Simulation summary

- trigonal CoAu2Cu3Sn6 (space group No. 156): MACE-MPA-0 (machine-learned potential) shear modulus (VRH average) 26.78 GPa, Hill-averaged Young's modulus 72.18 GPa, single-crystal elastic constant C11 108.6 GPa, single-crystal elastic constant C12 68.51 GPa, single-crystal elastic constant C13 55.40 GPa, single-crystal elastic constant C33 135.6 GPa
- tetragonal La2MnIr3As4 (space group No. 115): SevenNet-0 (machine-learned potential) shear modulus (VRH average) 16.98 GPa, Hill-averaged Young's modulus 48.36 GPa, single-crystal elastic constant C11 128.5 GPa, single-crystal elastic constant C12 99.76 GPa, single-crystal elastic constant C13 90.99 GPa, single-crystal elastic constant C33 133.1 GPa
- LiC2Se2 (space group C2/m): DFT (PBEsol) shear modulus (VRH average) 4.83 GPa, Hill-averaged Young's modulus 13.22 GPa, ν_VRH 0.367, longitudinal sound speed in the polycrystalline material 2.729 km/s, transverse sound velocity vt of the polycrystalline aggregate 1.252 km/s, elastic-constant Debye temperature TD 153.9 K
- rhombohedral FeCo3Au3 (space group No. 160): EAM (force field) shear modulus (VRH average) 47.33 GPa, Hill-averaged Young's modulus 129.7 GPa, single-crystal elastic constant C11 250.0 GPa, single-crystal elastic constant C12 138.3 GPa, single-crystal elastic constant C13 119.4 GPa, single-crystal elastic constant C33 251.3 GPa